First-principles data

hexagonal Nd(0001) contact on cubic CaO(100) | r²SCAN+rVV10 with HSE06 band edges (remark: this method failed a lab check: a barrier's change between two metals on one substrate; 4f levels left out) | n-SBH: 1.05 eV | p-SBH: 4.26 eV
amorphous Hf0.7Al0.3O1.35N0.34 on Si | DFT (r2SCAN) (remark: a learned potential made the glass; this method failed its lab check) | density ρ of the insulating film: 7.747 g/cc | insulator's high-frequency relative permittivity ε∞: 4.285
rhombohedral TlSbTe2(10-14) on top of tetragonal TeO2(101) | r²SCAN+rVV10 | W_sep: 0.44 J m-2 | shortest film–substrate distance: 2.56 Å | interface dipole (ID): -0.10 eV
tetragonal Ba2Nb5O9(001) on top of hexagonal Cr2AlC(10-10) | r²SCAN+rVV10 | W_sep: 1.15 J m-2 | shortest film–substrate distance: 1.80 Å | contact potential across the interface: -1.23 eV
Au(111) on Li2O(110) (antifluorite structure) | r²SCAN+rVV10 with HSE06 band edges | n-SBH: 4.18 eV
CsCl-type NdCd(100) on top of hexagonal GaN(11-20) | r²SCAN+rVV10 | shortest film–substrate distance: 2.27 Å | interface dipole (ID): -1.91 eV
cubic InSb(110)/chalcopyrite ZnSnSb2(110) heterostructure | hybrid DFT (HSE06) (remark: not checked against measurements) | VBO (InSb − ZnSnSb2): -0.07 eV | CBO (InSb − ZnSnSb2): -0.34 eV
TiSi2(111) [Fddd] on top of cubic LaSn3(100) | r²SCAN+rVV10 | W_sep: 1.67 J m-2 | shortest film–substrate distance: 2.62 Å | contact potential across the interface: 1.23 eV
Pt(111) on V2O5(001) (shcherbinaite structure) | r²SCAN+rVV10 | vertical distance across the interface: 2.07 Å
tetragonal ZnGeP2(110) on top of tetragonal ZnGeAs2(110) | r²SCAN+rVV10 | W_sep: 1.84 J m-2 | shortest cross-interface distance d_min: 2.34 Å | interfacial dipole step Δ_dip: 0.13 eV
Mo(110) coating on MgSiN2(100) (β-NaFeO2 type) | r²SCAN+rVV10 | vertical distance across the interface: 1.90 Å
α-MoB(001) on top of hexagonal CdSe(10-10) | r²SCAN+rVV10 | shortest film–substrate distance: 2.13 Å | interface dipole (ID): -0.16 eV
Sb3Sc on amorphous HfSiO4 | r²SCAN with HSE06 band edges (remark: a learned potential made the glass; doubtful) | p-SBH: 4.821 eV
a-Y0.9Al0.1O1.5 gate dielectric on InGaAs2 | dielectric-dependent PBE0 (remark: a learned potential made the glass; this method failed its lab check) | computed insulator band gap: 5.844 eV
Fm-3m ZrO2(110) on C2/c Nb2O5(100) | r²SCAN+rVV10 | W_sep: 2.15 J m-2 | shortest film–substrate distance: 1.93 Å | interface dipole (ID): -2.77 eV
Fm-3m ScAs(100) on R-3m KPrS2(10-14) | r²SCAN+rVV10 with HSE06 band edges (remark: this method failed a lab check: a barrier's change between two metals on one substrate; 4f levels left out) | n-SBH: 1.21 eV | p-SBH: 1.87 eV
Fm-3m Al(100) on Fm-3m TaC(100) | r²SCAN+rVV10 | W_sep: 1.65 J m-2 | shortest film–substrate distance: 2.30 Å | contact potential across the interface: 0.70 eV
ZrSi2 deposited on Si(110), with interfacial Mg | DFT (r2SCAN) | interface energy E_int: 1.15 J m-2
Ti3SiC2 deposited on InAs(100) | DFT (r2SCAN) | interface energy E_int: -0.77 J m-2
C15 YNi2(100) on top of tetragonal HfO2(001) | r²SCAN+rVV10 | shortest film–substrate distance: 2.06 Å | interface dipole (ID): -0.28 eV
tetragonal YSi2(001) on top of half-Heusler YPtSb(110) | r²SCAN+rVV10 (remark: this method failed a lab check: work of separation) | W_sep: 1.87 J m-2
Ru3Ni/a-ZrO2 interface | DFT (r2SCAN) (remark: a learned potential made the glass) | workfunction of the detached gate metal: 4.571 eV | unrelaxed work of adhesion: 1.960 J m-2
a-Ga0.7Hf0.3O1.65 gate dielectric on Si3Ge | dielectric-dependent PBE0 (remark: a learned potential made the glass; this method failed its lab check) | computed insulator band gap: 5.284 eV
PtTeS on WSeTe | r²SCAN+rVV10 (remark: unreliable, as it has next to no gap) | interlayer binding energy: 17.71 meV Å⁻² | d_interlayer: 3.526 Å | interfacial dipole shift: 0.633 eV